Mn2Ni9Sb [P4/mmm], neutral v_Ni defect (site 3 of 4), 48-atom host supercell; r²SCAN; density of states within about 0.4 eV of the Fermi level: 0.640 states/eV per atom; spin polarisation near the Fermi level: -27.10 %; net spin moment of the cell: 45.33 μB; largest spin moment on one atom: 3.636 μB
C15 Pt2Yb, Au_Pt defect, 1 out of 16; r²SCAN (remark: doubtful); density of states within about 0.4 eV of the Fermi level: 4.499 states/eV per atom
As3W2 [C2/m], Ni_W defect (6-fold site), 1 out of 12; HSE03; density of states within about 0.4 eV of the Fermi level: 0.306 states/eV per atom
CoNi2Si6 [C2/m], As_Si defect (4-fold site), 1 out of 24; PBEsol (remark: doubtful: the k-mesh, or the interpolation on it, may be too coarse); density of states within about 0.4 eV of the Fermi level: 0.219 states/eV per atom
Cu2Fe4HfZr3 [P1]; r²SCAN; density of states within about 0.4 eV of the Fermi level: 1.000 states/eV per atom; energy of mixing from Zr2Fe2Cu and Hf2Fe2Cu in the C2/c structure: 0.641 meV/atom
TaSnS3Se [P3m1], Cl substituting for S (site 2 of 3), 1 in 12; r²SCAN+D3(BJ); density of states within about 0.4 eV of the Fermi level: 0.410 states/eV per atom
Au2Pt7Sr3 [C2/m]; HSE06; density of states within about 0.4 eV of the Fermi level: 0.410 states/eV per atom
CuNiZnZr [F-43m], Mn_Ni defect, 1 out of 8; PBEsol; density of states within about 0.4 eV of the Fermi level: 0.746 states/eV per atom; spin polarisation near the Fermi level: -6.38 %; net spin moment of the cell: 2.082 μB; largest spin moment on one atom: 2.312 μB
Ge4MoNb [C2/m], Cr_Mo defect, 1 out of 6; PBEsol; density of states within about 0.4 eV of the Fermi level: 0.342 states/eV per atom
GaIr3Si4Y2 [C222], Pb_Si defect (site 3 of 3), 1 out of 12; PBEsol; density of states within about 0.4 eV of the Fermi level: 0.460 states/eV per atom
In3Pu [Pm-3m], neutral v_Pu defect, 32-atom host supercell; r²SCAN; density of states within about 0.4 eV of the Fermi level: 1.092 states/eV per atom; spin polarisation near the Fermi level: -5.92 %; net spin moment of the cell: 3.315 μB; largest spin moment on one atom: 5.538 μB
HfN2Nb2W [P4mm], C_N defect (next to 4 Hf, 1 Nb and 1 W), 1 out of 8; SG4; density of states within about 0.4 eV of the Fermi level: 0.672 states/eV per atom
HgPb3Se6Sn2 [P-1], Au_Pb defect (site 2 of 2), 1 out of 9; r²SCAN (remark: doubtful: this method may have relaxed the cell to another structure than the given one); density of states within about 0.4 eV of the Fermi level: 0.227 states/eV per atom
CaGa3Pd2 [P6/mmm], Y_Ca defect, 1 out of 6; HISS; density of states within about 0.4 eV of the Fermi level: 0.331 states/eV per atom
ZrTa5Mo6 [C2/m], neutral Ta vacancy (site 2 of 3), 24-atom cell; HSE06; density of states within about 0.4 eV of the Fermi level: 0.783 states/eV per atom
Ba2CaFeO6 [Fm-3m]; r²SCAN; density of states within about 0.4 eV of the Fermi level: 0.395 states/eV per atom; spin polarisation near the Fermi level: -88.03 %; largest spin moment on one atom: 2.394 μB